HSE06 hybrid DFT predicts that tetragonal GaB4As4Sb (I-4) has a CBM effective mass of 0.29 m₀.
r²SCAN+D4 predicts that AgC4N3 (Ima2) (remark: doubtful) has a CBM effective mass of 3.53 m₀.
HSEsol+SOC predicts that rhombohedral PtSrO3 (R-3) has a CBM effective mass of 2.94 m₀.
HSE06 hybrid DFT predicts that cubic RhLiK2F6 (Fm-3m) has a CBM effective mass of 2.55 m₀.
optB88-vdW predicts that monoclinic HfCu2Se2S (P2_1/m) has a CBM effective mass of 0.50 m₀.
vdW-DF-cx predicts that Ga4B2N4AsP (Cm) (remark: doubtful) has a CBM effective mass of 0.21 m₀.
r²SCAN+D3(BJ) gives triclinic BiSb5Se4S2Te3 (P1) a CBM effective mass of 0.14 m₀.
GGA-PBEsol gives Cu2SiSSe2 (Cmc21) a CBM effective mass of 0.13 m₀.
PBEsol+D3 predicts that orthorhombic Au2RbAsS4 (I222) has a CBM effective mass of 0.58 m₀.
r2SCAN meta-GGA gives orthorhombic ordered Sn0.5Ge0.5N (Ima2) a CBM effective mass of 0.27 m₀.
DFT-LDA predicts that a nanosheet of monoclinic HgCa2Br6 (C2/m) (number of layers: 1) has a CBM effective mass of 0.71 m₀.
BLYP+D3 gives monoclinic ordered Na0.5Li0.5N3 (P2/m) a CBM effective mass of 1.20 m₀.
r²SCAN+D3(BJ) predicts that orthorhombic Sc3LaH4I8 (Imm2) (remark: doubtful) has a CBM effective mass of 1.56 m₀.
GGA-PBEsol gives YBiMo2N6 (C2/c) a CBM effective mass of 0.70 m₀.
r²SCAN+D3(BJ) predicts that rhombohedral AgSCO3F3 (R-3) has a CBM effective mass of 1.13 m₀.
PBEsol+D3 gives Sb2SSe2 (R3m) a CBM effective mass of 0.19 m₀.
SCAN gives rhombohedral VLi3S3Se (R3m) a CBM effective mass of 2.21 m₀.
rev-vdW-DF2 predicts that monoclinic TiGeTe6 (C2/m) has a CBM effective mass of 0.13 m₀.
r²SCAN+D3(BJ) predicts that VSeSN3Cl2 (P-1) has a CBM effective mass of 3.46 m₀.
HSE12s gives rhombohedral CuCs5As2 (R-3m) a CBM effective mass of 0.22 m₀.
r²SCAN+rVV10 predicts that triclinic In2SiS3 (P-1) has a CBM effective mass of 0.43 m₀.
DFT-LDA predicts that monoclinic AsSeCl (P2_1/m) has a CBM effective mass of 0.56 m₀.
r²SCAN+rVV10 gives cubic MnK2H6 (Fm-3m) a CBM effective mass of 2.21 m₀.
GGA-PBEsol gives CdZn2S2Te (P3m1) (remark: doubtful: the gap is so narrow that the bands may be inverted) a CBM effective mass of 0.09 m₀.